1. HfZrCN [No. 123], v(Zr)^0, 32-atom cell: r²SCAN average outward movement of the atoms coordinating the defect site 0.079 Å, maximum displacement of a host atom from its unrelaxed position 0.090 Å